{"compound": "triclinic C4H9N4Sb", "space_group": "P-1", "method": "r2SCAN+rVV10", "calculated min. direct gap (incl. SOC) [eV]": 2.79}